{"compound": "Ti4W", "space_group": "R-3m", "method": "hybrid DFT (HSE06)", "theoretical electronic band gap [eV]": 0.00}